Simulation summary

SnPdU (P6/mmm, No. 191)
functional: GGA-PBEsol
density ρ: 12.85 g/cc
mean nearest-neighbour distance: 2.652 Å
unit cell dimension a: 4.973 Å
unit cell dimension c: 5.591 Å
d_min(Pd–any atom): 2.796 Å

AlCo₂Nb (P4/mmm, No. 123)
functional: r²SCAN
density ρ: 7.856 g/cc
mean nearest-neighbour distance: 2.501 Å
unit cell dimension a: 2.774 Å
unit cell dimension c: 6.529 Å
average of the 12 shortest interatomic distances from the Co site: 2.628 Å

Cu₃Ni₃Ir (I4mm, No. 107)
functional: GGA-PBEsol
density ρ: 11.57 g/cc
mean nearest-neighbour distance: 2.475 Å
unit cell dimension a: 2.556 Å
unit cell dimension c: 24.55 Å
average of the 12 shortest interatomic distances from the Ir site: 2.615 Å

B5N4P (Imm2)
functional: r²SCAN
density ρ: 3.363 g/cc
mean nearest-neighbour distance: 1.609 Å
unit cell dimension a: 2.692 Å
b lattice parameter: 13.60 Å
unit cell dimension c: 3.804 Å
average of the 4 shortest interatomic distances from the P site: 1.843 Å

Ba₄GeTeIBr (Imma, No. 74), ordered, space group Imma, 100% unlike pairs
functional: HSE
density ρ: 4.614 g/cc
mean nearest-neighbour distance: 3.362 Å
unit cell dimension a: 9.825 Å
b lattice parameter: 14.06 Å
unit cell dimension c: 9.964 Å

Ca2MgHgSb4 (I-4m2)
functional: r²SCAN
density ρ: 5.954 g/cc
mean nearest-neighbour distance: 3.070 Å
unit cell dimension a: 4.404 Å
unit cell dimension c: 22.78 Å
mean first-shell distance at the Sb site: 3.124 Å

AgMgRbTe₂ (Cmme, No. 67)
functional: r²SCAN
density ρ: 4.499 g/cc
mean nearest-neighbour distance: 2.920 Å
unit cell dimension a: 6.631 Å
b lattice parameter: 15.47 Å
unit cell dimension c: 6.806 Å
average of the 2 shortest interatomic distances from the Ag site: 2.635 Å

HfGeS₄ (I4₁/a, No. 88)
functional: r²SCAN
density ρ: 5.452 g/cc
mean nearest-neighbour distance: 2.309 Å
unit cell dimension a: 5.920 Å
unit cell dimension c: 13.19 Å
mean first-shell distance at the S site: 2.256 Å

SiH₄ (C2/c, No. 15)
functional: HSE06+D3
density ρ: 0.788 g/cc
mean nearest-neighbour distance: 1.482 Å
lattice angle β of the conventional cell: 118.6 deg

CdCrO₂ (R3̄m, No. 166)
functional: r²SCAN
density ρ: 6.388 g/cc
mean nearest-neighbour distance: 2.076 Å
unit cell dimension a: 2.953 Å
unit cell dimension c: 20.27 Å
average of the 2 shortest interatomic distances from the Cd site: 2.389 Å

Ta₂AgNaN₄ (C2, No. 5), C2 ordering
functional: HSE
density ρ: 7.457 g/cc
mean nearest-neighbour distance: 2.053 Å
unit cell dimension a: 7.357 Å
b lattice parameter: 9.042 Å
unit cell dimension c: 11.62 Å
lattice angle β of the conventional cell: 108.5 deg

Pd₂Ir (Pnma, No. 62)
functional: GGA-PBEsol
density ρ: 15.63 g/cc
mean nearest-neighbour distance: 2.664 Å
unit cell dimension a: 5.467 Å
b lattice parameter: 3.852 Å
unit cell dimension c: 8.174 Å
average of the 12 shortest interatomic distances from the Ir site: 2.721 Å